Computed values

compound  space group  case  method  isotropic ¹⁴N hfcc [MHz]  ¹⁴N anisotropic hyperfine constant b (A∥ = a + 2b) [MHz]  e²Qq/h (¹⁴N) [MHz]  Voronoi atomic spin population ρ [electrons]
wurtzite aluminum nitride  -  Zr_Al-Ca_Al associate, charge -1, spin 1/2, about Cs symmetry, nucleus: N with 3 Al at 1.88 Å and 1 Zr at 2.15 Å, 2.15 Å from the atom with the most spin  PBEsol on HSE06 geometries  -0.74  1.66  -0.70  0.048
BN  F-43m  Mn on B's site, charge -1, spin 5/2, about Td symmetry, nucleus: N with 3 B at 1.50 Å and 1 Mn at 1.86 Å, 1.86 Å from the atom with the most spin, mean of 4 alike  PBEsol on HSE06 geometries  -0.85  0.93  -2.26  0.121